First-principles data

- NaTlS3 (#8), As-on-S substitution (next to 2 S), 1 out of 18: optB88-vdW (remark: doubtful) calculated widest DOS gap near the Fermi level E_F 0.495 eV
- hafnium(IV) oxide (HfO2) (#60), (1 0 0) surface plane, 9.8 Å thick: TASK calculated minimum direct band gap 5.843 eV [experiment: bulk HfO2 (phase not stated): smallest direct gap = 5.9 eV]